First-principles data

formula, symmetry, case, functional, calculated band gap [eV]
monoclinic ordered Hf₀.₂₅Zr₀.₇₅O₂, C2/c, -, DFT-PBE, 4.1
orthorhombic Ta₄CN₃, Cmmm, -, LDA (VWN), 0.0
monoclinic Ge₂Si, C2/m, "(001) biaxial strain, ε∥ = +1%, ε⊥ = 0", B3PW91, 1.3
SnBiSbTe₄, -, "two-dimensional crystal, uniaxial ΔL/L0 = +2% along the in-plane direction orthogonal to a shortest lattice vector", DFT-PBE, 0.6